1. ligand substitution [Co(C2H8N2)(H2O)4]²⁺ + C2H8N2 ⇄ [Co(C2H8N2)2(H2O)2]²⁺ + 2 H2O in aqueous medium, ligand, in any protonation state: ethylenediamine: ωB97M-V/SMD//B3LYP-D4 with 12 explicit outer waters (remark: this method missed its lab check; the method's mean absolute error on like measurements is 1.8 log units; a structure keeps a stray imaginary mode) log10 of the binding constant at 25 °C 8.7, standard Gibbs energy of reaction at 25 °C -49.8 kJ/mol
2. isolated Kr⁰–Au⁰ atom pair, pair energy minus the sum of the isolated-atom energies, lowest state found: scalar-relativistic MP2 (remark: not checked against measurements) interaction energy (0.5 Å apart) 3355.1 eV, interaction energy (0.6 Å apart) 1788.8 eV, interaction energy (0.7 Å apart) 1036.3 eV, interaction energy (0.8 Å apart) 628.6 eV, interaction energy (0.9 Å apart) 386.8 eV, interaction energy (1 Å apart) 240.3 eV
3. Cp/RhAl(110) (Al/Rh-terminated), lateral cell area: 1.01 nm²: RPBE//rev-vdW-DF2 (remark: not checked against measurements; a forced packing, past saturation) mean formation energy per adsorbate (5.9 per nm², against CH4(g) and H2(g)) 8.39 eV
4. amorphous InGaZnO4 with a low mass density of 4.75 g cm⁻³, O atom (bonded to 1 In, 1 Ga and 1 Zn; 3.91 Å from the defect) at interstitial H (charge +1; as a hydroxyl; nearest metals Zn at 2.4 Å, Ga at 2.5 Å, Zn at 2.7 Å, Zn at 3.3 Å and Zn at 3.3 Å): LAK on r²SCAN geometries (remark: such values missed their lab check; a learned potential made the glass; includes a lasting rearrangement of the glass) quadrupole coupling C_Q of ¹⁷O 5.68 MHz